Simulation summary

| crystal | system | functional | remark | defect-induced initial-state S 2p CLS of a single atom at 2.9 Å from the centre of the defect [eV] | defect-induced initial-state O 1s CLS of a single atom at 3.0 Å from the centre of the defect [eV] | defect-induced initial-state O 1s CLS of a single atom at 3.4 Å from the centre of the defect [eV] | defect-induced initial-state S 2p CLS of a single atom at 3.4 Å from the centre of the defect [eV] | defect-induced initial-state Hf 4f CLS of a single atom at 3.5 Å from the centre of the defect [eV] | defect-induced initial-state S 2p CLS of a single atom at 3.6 Å from the centre of the defect [eV] |
|---|---|---|---|---|---|---|---|---|---|
| monolayer MoS2 capped with amorphous HfO2 | O dangling bond (backed by two Hf) (charge 0; spin moment 1 μB; 1.2 Å into the amorphous HfO2 from the interface; nearest its centre are O at 0.0 Å, Hf at 2.1 Å and Hf at 2.2 Å) in a stack | PBEsol on HSE06+D3(BJ) geometries | atoms' shifts narrowly missed their lab check; one small model of the interface | -0.08 | 0.04 | -0.06 | -0.05 | 0.03 | -0.06 |